Computed values

Crystal & Symmetry & Case & Method & Remark & Result \\
\hline
Ti2CAs & R-3m & - & r2SCAN meta-GGA & - & N(E) within ~0.2 eV of E_F 0.586 states/eV per atom; average band velocity magnitude at E_F 3.575 10⁵ m/s \\
HP3-SiS2 & - & substitutional gallium on the silicon site (Ga_{Si}), substituted fraction x = 1/8 & HSE06 hybrid DFT & - & computed max. energy gap near E_F 4.064 eV; computed ε(lowest unoccupied) − ε(highest occupied) 0.051 eV; largest local spin magnetic moment μ_spin 0.090 μB \\
Y3AlN & Cmcm & (110) surface, 10.2 Å film & r2SCAN meta-GGA & - & surface energy per unit area 1.1 J m-2 \\
Ge5Si2C9 & Pm, No. 6 & substitutional lithium on the silicon site (Li_{Si}) (next to 1 C), 25% Li-doped & GGA-PBEsol & - & N(E) within ~0.4 eV of E_F 0.158 states/eV per atom \\
CoGa2Al6 & P-62m, No. 189 & (10-10) facet, film thickness 17.8 Å & HSE03 & doubtful: it includes the strain energy of another functional's geometry & surface energy per unit area 1.0 J m-2 \\
Y2Al3Si2 & C2/m, No. 12 & (100) facet, film thickness 5.0 Å & HISS & - & computed bandgap 0.0 eV \\
ordered GaP0.5As0.5 & R-3m, No. 166 & (11-20) facet, film thickness 9.8 Å & r2SCAN+rVV10 & - & electron affinity 4.2 eV \\
InAsS4 & I-4 & Ge substituting for As, 1 in 5 & GGA-PBEsol & doubtful: the moment doesn't fit the electron count, so bands are partly filled on this k-mesh & total magnetic moment per cell 0.700 μB; largest local spin magnetic moment μ_spin 0.062 μB \\
HfIrCoIn & F-43m, No. 216 & (110) facet, film thickness 4.5 Å & HSE06 hybrid DFT & - & spin polarisation near the Fermi level -3.67 %; largest local spin magnetic moment μ_spin 1.667 μB \\
La2Zn5Sn & P21/m & Ba substituting for La (15-fold site), 1 in 8 & r2SCAN meta-GGA & - & N(E) within ~0.4 eV of E_F 0.460 states/eV per atom \\
Cu2B2SSe3 & C2, No. 5 & substitutional phosphorus on the sulfur site (P_{S}), substituted fraction x = 1/4 & r2SCAN+D4 & doubtful: the moment doesn't fit the electron count, so bands are partly filled on this k-mesh & computed max. energy gap near E_F 1.362 eV; computed ε(lowest unoccupied) − ε(highest occupied) 0.000 eV \\
Ti3Mo2Zn & P4/mmm, No. 123 & (101) facet, film thickness 12.0 Å & r2SCAN meta-GGA & - & mean distance to the closest neighbouring atom 2.603 Å; z_max − z_min of the slab's atomic positions 10.57 Å; separation of the closest pair of atoms 2.454 Å \\
Ba2InGaO5 & Ima2, No. 46 & substitutional mercury on the gallium site (Hg_{Ga}), substituted fraction x = 1/4 & optB88-vdW & doubtful: the moment doesn't fit the electron count, so bands are partly filled on this k-mesh & total magnetic moment per cell 0.774 μB; largest local spin magnetic moment μ_spin 0.071 μB \\
CuAsO4 & I-4 & Zn substituting for Cu, 1 in 4 & HSE06 hybrid DFT & doubtful: it includes the strain energy of another functional's geometry & ΔE_sub -0.8 eV \\
AuGaSe2 & P4_2/m, No. 84 & substitutional iodine on the selenium site (I_{Se}), substituted fraction x = 1/16 & MS0 & - & computed max. energy gap near E_F 1.988 eV; computed ε(lowest unoccupied) − ε(highest occupied) 0.260 eV \\
Zr13V2Ni12Al3 & Pm, No. 6 & far configuration & GGA-PBEsol & - & N(E) within ~0.4 eV of E_F 0.871 states/eV per atom; spin polarisation near the Fermi level 2.80 %; total magnetic moment per cell 2.242 μB; largest local spin magnetic moment μ_spin 1.923 μB; pair interaction energy (negative = attractive) 0.013 eV \\
CuCo3Ni2S8 & R3m, No. 160 & - & TASK & - & N(E) within ~0.4 eV of E_F 0.457 states/eV per atom \\
hexagonal La2O3 & P-3m1, No. 164 & substitutional europium on the lanthanum site (Eu_{La}), substituted fraction x = 1/18 & HSE06 hybrid DFT & - & ΔE_sub 1.5 eV \\
Pd7SnGe2 & I4/mmm & (100) surface, 4.0 Å film & GGA-PBEsol & doubtful & N(E) within ~0.2 eV of E_F 0.472 states/eV per atom \\
CaIn2O4 & Cmcm, No. 63 & substitutional phosphorus on the oxygen site (P_{O}) (next to 2 Ca and 3 In), substituted fraction x = 1/16 & AM05 & - & total magnetic moment per cell 1 μB; largest local spin magnetic moment μ_spin 0.416 μB \\
La2PtGa & P2_1/m, No. 11 & (100) facet, film thickness 17.1 Å & OFR2 & - & N(E) within ~0.2 eV of E_F 0.975 states/eV per atom \\
ScFe5Ga7 & Cm & neutral Sc-on-Ga antisite (next to 5 Fe, 5 Ga and 2 Sc), 26-atom cell & HISS & - & N(E) within ~0.4 eV of E_F 0.273 states/eV per atom; spin polarisation near the Fermi level -16.25 %; total magnetic moment per cell 24.89 μB; largest local spin magnetic moment μ_spin 3.008 μB \\
HoOH & F-43m, No. 216 & (110) facet, film thickness 5.5 Å & HSE06 hybrid DFT & - & magnetic moment 1.3 μB/atom \\
CaCu2P2 & I4/mmm & As substituting for P, 1 in 18 & GGA-PBEsol & - & ΔE_sub 0.3 eV \\